First-principles data

Q: What does r²SCAN give for the (10-11) surface of Co4Ge3Sb6Se3 [R-3] (no spin)?
A: The surface energy γ is 0.82 J/m².